DFT results

Q: What does r²SCAN give for NbWFe2Ga4Ge4 [I-42m, #121] (remark: not the ground state)?
A: The net moment is 0.4 μB/atom.

Task: estimate the GGA-PBE result for zinc-blende gallium(III) nitride (+3% biaxial strain in the (001) plane).
Answer: lowest optical phonon at the zone centre (negative if imaginary) 481.7 cm⁻¹